| crystal | symmetry | system | method | remark | average volume per atom [A^3/atom] |
|---|---|---|---|---|---|
| cubic Tl2AgRhCl6 | Fm-3m | - | OFR2 | - | 23.9 |
| rhombohedral Ta5W3 | R32 | +1% axial strain in the [0001] direction | GGA-PBEsol | - | 17.3 |
| Ta2SnSe4 | Imm2 | - | SevenNet-0 (machine-learned potential) | - | 24.4 |
| Ca6SnSiO2 | P4/mmm | P4/mmm order with 67% unlike pairs | r²SCAN | - | 21.7 |
| trigonal Hg3Zn3Se4Te2 | P3m1 | +1% isotropic strain within the (0001) plane | PET-MAD-S 1.6 (machine-learned potential) | - | 28.3 |
| hexagonal Hf4SnC3 | P63/mmc | - | r²SCAN | - | 14.8 |
| hexagonal La2PdNiSb2 | P-6m2 | - | AM05 | - | 23.8 |
| monoclinic ScMnO3 | P21/c | - | GGA-PBEsol | not the ground state | 10.2 |
| Sn2Pb2SeTe3 | Cmmm | at 2 GPa | HSE | - | 30.8 |
| trigonal ordered Sn0.375Si0.625C | P3m1 | - | r2SCAN+rVV10 | - | 12.9 |
| orthorhombic Lu3CP | Cmcm | - | HSE | - | 19.4 |
| monoclinic Cu2ZnGeS3Te | Cm | - | r²SCAN | - | 20.5 |
| orthorhombic MnCoB2 | Pmc21 | - | GGA-PBEsol | - | 7.8 |
| tetragonal URhP2 | P4/nmm | - | GGA-PBEsol | - | 16.0 |
| trigonal CdMg5Te6 | P3m1 | - | mBEEF | - | 34.0 |
| hexagonal Sc3CoAl3Ge2 | P-62m | - | r²SCAN | - | 16.8 |